Simulation summary

We ran DFT-LDA on NbTaC2 (#12) and found that its density of states N(E) averaged over approximately EF ± 0.4 eV is 0.329 states/eV per atom.
We ran vdW-DF-C09 on CrFCl2 (#71) and found that its volume per atom is 17.5 Å³ per atom.
When SnAgAu2 (#123) is calculated with DFT-LDA, the heat of formation is -0.09 eV/atom.
When Cs2NiTeO6 (P-3m1) (at 16 GPa) is calculated with SG4, the volume per atom is 14.0 Å³ per atom.
We ran sX-LDA on TaMo2TiSi4 (#25) (remark: doubtful) and found that its density of states N(E) averaged over approximately EF ± 0.2 eV is 0.311 states/eV per atom.
We ran HSEsol on Na2SiSe3 (#14) and found that its calculated smallest valence-to-conduction band gap at the same k-point is 2.958 eV.
When Ti2I5Br (#38) (ε_biax = +3% in the (001) plane) is calculated with HSE06+D3, the calculated smallest valence-to-conduction band gap at the same k-point is 1.611 eV, the strain-induced change in total energy is 5.972 meV/atom and the average in-plane normal stress (+ tensile, − compressive) is 0.976 GPa.
When Mg2HgS3 (#156) is calculated with PET-OMat-S (machine-learned potential), the heat of formation is -0.98 eV/atom.
When CuBa2Ge2O7 (#113) is calculated with HSE06 hybrid DFT, the magnetic moment per atom is 0.08 μB/atom.
When Pt2YGe2 (#129) is calculated with HSE06 hybrid DFT, the calculated VBM–CBM gap is 0.00 eV.
We ran DFT (PBEsol) on Rh5Fe (P4/mmm) (remark: not the ground state) and found that its volume per atom is 13.1 Å³ per atom.
When Ni8AuCoV2 (#115) is calculated with DFT (PBEsol), the ρ is 10.04 g/cm³, the nearest-neighbor distance averaged over all atoms is 2.381 angstrom, the lattice parameter along the a axis is 4.586 angstrom, the c lattice constant is 6.503 angstrom and the mean distance d_avg of the 16 nearest atoms from the Co site is 2.690 angstrom.
When Mg2BaSi2O7 (#15) ([100] axis strained uniaxially by +2%) is calculated with r2SCAN meta-GGA, the hole conductivity effective mass (directional harmonic mean) is 5.473 m₀, the strain-induced change in total energy is 1.119 meV/atom and the applied uniaxial stress (σ > 0 for tension) is 1.324 GPa.
When Zn4La3Si2 (#189) is calculated with r2SCAN meta-GGA, the B0 is 67 GPa.
When Os2YGeP (#107) is calculated with r2SCAN meta-GGA, the volume per atom is 16.7 Å³ per atom.
We ran MACE-MPA-0 (machine-learned potential) on HgCu2SiO4 (#31) ([010] axis strained uniaxially by -0.75%) and found that its strain-induced change in total energy is 0.108 meV/atom and its applied uniaxial stress (σ > 0 for tension) is -0.382 GPa.